First-principles data

crystal	symmetry	system	functional	defect formation energy [eV]
Ta2Ti2GeSi	#99	V(Ge) (q = 0) defect, 24-atom supercell, referenced to the pure elements	r2SCAN	4.0